an isolated pair of neutral La and Re atoms, lowest electronic state found, relative to the separate atoms
functional: scalar-relativistic ωB97M-V
remark: not checked against measurements
potential energy of interaction with the atoms 0.4 Å apart: 8846.7 eV
potential energy of interaction with the atoms 0.45 Å apart: 6136.7 eV
potential energy of interaction with the atoms 0.5 Å apart: 4409.0 eV
potential energy of interaction with the atoms 0.6 Å apart: 2422.4 eV
potential energy of interaction with the atoms 0.7 Å apart: 1386.1 eV
potential energy of interaction with the atoms 0.8 Å apart: 821.2 eV

Os + Ir system (two neutral atoms in free space), zero of energy at infinitely separated atoms, lowest electronic state obtained
functional: scalar-relativistic Hartree-Fock
remark: not checked against measurements
potential energy of interaction with the atoms 1 Å apart: 302.9 eV